According to r2SCAN with HSE06 band edges, ScPd2Ga on SiGe(110) (remark: this method failed its lab check) has an n-type Schottky barrier height of 0.54 eV and a p-type Schottky barrier height of 0.50 eV.
At the r2SCAN+rVV10 with HSE06 band edges level, a film of MgPd (110) on AgInTe<sub>2</sub> (110) (remark: this method failed a lab check: a barrier's change between two metals on one substrate) shows an n-type Schottky barrier height of 0.13 eV and a p-type Schottky barrier height of 0.67 eV.